First-principles data

Task: estimate the GGA-PBEsol result for a sheet of HfSnSe3S.
Answer: work function Φ 6.08 eV

Task: estimate the WC result for a (001)-oriented film of NbTa2Si6 (about 13 Å thick ({0001} on the underlying hexagonal axes), with Hf for the outermost Ta).
Answer: work function Φ 3.54 eV

Q: What does GGA-PBE give for a (001)-oriented film of ZrC (about 12 Å thick, with Nb for the outermost Zr)?
A: The work function Φ is 3.82 eV.

Q: What does GGA-PBE give for HfTiCN (110) (#123) (8.9 Å film)?
A: The work function Φ is 3.11 eV.

Q: What does GGA-PBEsol give for Sn (001) (#64) (12.9 Å film)?
A: The work function Φ is 4.03 eV.
Experimentally, Sn (β, I41/amd) has a work function of 4.5 eV (outgassed surface, photoelectric threshold).

Task: estimate the GGA-PBE result for ordered Hf0.5Ti0.5Si2 (010) (#38) (5.4 Å film).
Answer: work function Φ 4.56 eV

Task: estimate the r²SCAN result for NiPtSi2 (100) (#31) (3.5 Å film).
Answer: work function Φ 5.09 eV

Task: estimate the GGA-PBEsol result for the (100) surface of TaVN2 (Imm2) (4.3 Å film).
Answer: work function Φ 4.03 eV